Calculated properties

When a polar o-phase (Pca21) Hf0.5Zr0.5O2 (111) film with 6 layers of metal ions and vacuum on both sides (polar axis c, Hf and Zr in alternate planes, with 1 × (OH⁻ added on the positive face and H⁺ added on the negative face), doped with 1 Ti for Hf per 45 Å² cell, dopants in the middle layers) is calculated with r2SCAN+rVV10 (remark: not checked against measurements), the mean Ti ECoN is 5.9, the mean distance from Ti to its bonded neighbours is 2.018 angstrom, the mean Ti Bader charge is 2.35 e and the mean per-bond change in bond vector at large distances from the dopants is 0.01 angstrom.
When a free-standing (-111) film of 6 cation layers cut from monoclinic (P21/c) ZrO2 (with 2 H2O taken up on each face, doped with 1 Ti for Zr per 44 Å² cell, dopants in the middle layers) is calculated with r2SCAN+rVV10 (remark: not checked against measurements), the mean Ti ECoN is 5.4, the mean distance from Ti to its bonded neighbours is 1.996 angstrom, the mean Ti Bader charge is 2.33 e and the mean per-bond change in bond vector at large distances from the dopants is 0.02 angstrom.